| crystal | space group | case | functional | remark | result |
|---|---|---|---|---|---|
| Sr6Cr2RuO12 (001) | C2/m | terminated by 3 O, with 3 Sr beneath | r2SCAN meta-GGA | - | on-site magnetic moment μ of the outermost Cr atoms 1.88 μB; on-site magnetic moment μ of the outermost Ru atoms 1.36 μB |
| Sr3In5 (001) | Cmcm | terminated by half a plane of SrIn, with Sr beneath | r2SCAN meta-GGA | - | out-of-plane displacement of outer strontium atoms (positive away from the slab centre) -0.12 angstrom; out-of-plane displacement of outer indium atoms (positive away from the slab centre) -0.31 angstrom |
| SbAs3Se6 | P21/m | Sn_As, site 2e at 0.91 0.25 0.15 | r2SCAN+rVV10 with HSE06 band edges | - | acceptor ionization energy (0/-1) 0.12 eV; E_CBM - E(0/-1) 0.82 eV |
| LaYTe3 | Cmcm | v_Te, site 8f at 0 0.35 0.56 | DD-RSH-CAM | further charges may be stable | E(+2/+1) - E_VBM 0.52 eV; E_CBM - E(+2/+1) 0.09 eV; E(+1/0) - E_VBM 0.59 eV; donor ionization energy (+1/0) 0.02 eV |
| Pb2B2O5 | P1 | H_i, in the growth that favours it most | r2SCAN with HSE06 band edges | - | formation energy for EF in the middle of the band gap 0.33 eV |
| hexagonal boron nitride (0001) | - | BN-terminated, with BN beneath | r2SCAN+rVV10 | - | out-of-plane displacement of outer boron atoms (positive away from the slab centre) 0.01 angstrom; out-of-plane displacement of outer nitrogen atoms (positive away from the slab centre) 0.01 angstrom |
| Zr3AsN (130) | Cmcm | As-terminated, with Zr beneath | r2SCAN meta-GGA | - | out-of-plane displacement of outer arsenic atoms (positive away from the slab centre) 0.13 angstrom |
| Sr2IrPd3Sn4 (101) | P-4m2 | terminated by half a plane of Sr, with IrSn beneath | r2SCAN meta-GGA | - | WF 2.9 eV |
| Mg2NiIr5B2 (110) | P4/mbm | terminated by 2 Ni, with MgIr2 beneath and, on the other side, MgIr2-terminated, with B beneath | r2SCAN meta-GGA | - | mean surface energy γ 2.20 J m⁻²; average isotropic surface stress (positive = tensile) 2.7 N/m |
| Al2(CN2)3 | R-3c | O_N | HSE06 hybrid DFT | further charges may be stable | E(+1/-1) - E_VBM 2.90 eV; E_CBM - E(+1/-1) 1.28 eV |
| Sc6As2S | C2/m | - | r2SCAN meta-GGA | - | calculated band gap 0.0 eV |
| Ru0.75Ge0.25O2 | P42/mnm | random alloy | r2SCAN meta-GGA | - | average Ru–O nearest-neighbor distance 1.97 angstrom; average Ge–O nearest-neighbor distance 1.91 angstrom |